DFT results

crystal, space group, theory, ΔH_f [eV/atom]
La3GeS2, Immm, r2SCAN+rVV10, -2.06
Hg2Zn8S2Te7Se, C2, r2SCAN meta-GGA, -0.54